Simulation summary

compound & symmetry & functional & remark & formation energy per atom [eV per atom] \\
\hline
Sn$_2$TiO$_4$ & No. 135 & GGA-PBEsol & - & -2.10 \\
CoPtNiSi3 & R3m & r2SCAN+rVV10 & - & -0.33 \\
RhCo$_4$ & No. 166 & r²SCAN & - & 0.03 \\
Ca$_2$Mg$_3$La & No. 123 & DFT-LDA & - & -0.13 \\
RbNaS & P4/nmm & HSE & - & -1.14 \\
Ti$_3$Mo$_3$Ge$_2$Si & No. 189 & DFT-LDA & - & -0.55 \\
MgGeTe$_2$ & No. 166 & WC & - & -0.44 \\
Zr$_2$TiGeO$_8$ & No. 21 & GGA-PBEsol & - & -2.89 \\
Al$_2$CO & No. 122 & r²SCAN & - & -1.47 \\
Ti$_3$Nb$_3$W$_2$Al$_4$ & No. 139 & optB86b-vdW & - & -0.22 \\
Sr$_2$IrPtGe$_6$ & No. 38 & optB88-vdW & - & -0.55 \\
VPd & No. 123 & vdW-DF3-opt1 & - & -0.21 \\
CaZnAsI & No. 166 & PBEsol+D3(BJ) & - & -1.26 \\
SrBaF$_4$ & No. 166 & PBEsol+D3 & - & -4.16 \\
BaMgPd$_2$Al$_2$ & No. 164 & r2SCAN-L & - & -0.64 \\
Ba$_2$AuBi & No. 225 & PET-OMAD-S (machine-learned potential) & - & -0.82 \\
Hg$_2$ZnSe$_2$Te & No. 119 & r2SCAN+SOC & - & -0.41 \\
Li$_2$PbSSe$_2$ & No. 36 & r²SCAN & - & -0.83 \\
TaNb$_5$N$_3$ & No. 8 & DFT-LDA & doubtful: it includes the strain energy of another functional's geometry & -1.22 \\
BaPdGa$_3$ & No. 107 & LAK & - & -0.55 \\
Zn4S3Se & I4/mmm & r²SCAN & - & -0.64 \\
Sn$_3$C & No. 166 & AM05 & - & 0.59 \\
TiReS3Se & P3m1 & r2SCAN+D3(BJ) & - & -0.89 \\
ZnGe$_4$O$_9$ & No. 5 & DFT-LDA & doubtful: it includes the strain energy of another functional's geometry & -1.79 \\
NbZrAg & No. 107 & optPBE-vdW & - & 0.06 \\
LiZn$_2$GaS$_4$ & No. 121 & MACE-MPA-0 (machine-learned potential) & - & -0.93 \\
Ta$_9$Sn$_2$Pb & No. 12 & SOGGA & - & 0.05 \\
VCuNi & No. 187 & r2SCAN+rVV10 & - & 0.05 \\
TaW$_3$ & No. 10 & PBEsol+SOC & doubtful: it includes the strain energy of another functional's geometry & -0.07 \\
HfVSnS$_6$ & No. 146 & vdW-DF2 & - & -1.09 \\
Sc$_2$Se$_3$ & No. 12 & GGA-PBEsol & - & -1.73 \\
BaZnSi & No. 194 & TM & - & -0.38 \\